{"formula": "amorphous mixed oxide of indium, gallium and zinc in the atomic proportions 5:1:6", "case": "O atom (bonded to 2 In and 2 Zn at 1.94 to 2.42 Å), quenched, defect-free, sample ID 3", "xc": "r2SCAN", "remark": "such values missed their lab check; a learned potential made the glass", "electric quadrupole coupling constant C_Q of the O-17 nucleus [MHz]": -2.79, "EFG asymmetry parameter η": 0.88}
{"formula": "bulk LaF3", "sg": "P-3c1", "case": "etch reaction LaF3(s) + 2 iPrOH(g) → LaF(OiPr)2(g) + 2 HF(g)", "xc": "ωB97M-V//r2SCAN+rVV10", "remark": "only r2SCAN+rVV10 has a lab check's verdict", "total reaction energy per atom removed [eV]": 6.00}
{"formula": "α-quartz silica", "sg": "P3221", "case": "Bi dopant on a Si site (BiSi)", "xc": "DD-RSH-CAM", "nearest-neighbor Bi-O distance (charge state +1) [Å]": 1.91, "magnitude of the Bi displacement from its lattice site for defect charge +1 [Å]": 0.11, "nearest-neighbor Bi-O distance (charge state 0) [Å]": 2.01, "magnitude of the Bi displacement from its lattice site for defect charge 0 [Å]": 0.40, "nearest-neighbor Bi-O distance (charge state -1) [Å]": 2.07, "magnitude of the Bi displacement from its lattice site for defect charge -1 [Å]": 0.78}
{"formula": "SiH2OC(CH3)(CHC(CH3)(O))* → acac* + SiH2* on the Ru/Si-terminated (110) surface of CsCl-type RuSi", "case": "acac: acetylacetonate", "xc": "rev-vdW-DF2", "oxygen-silicon distance in the activated complex (bond being broken) [Å]": 2.43, "modulus of the imaginary harmonic frequency of the transition structure on a rigid slab [cm-1]": 101, "q_ads(TS), net Bader charge [e]": -0.88, "change in forward activation energy on including zero-point energy [eV]": -0.07}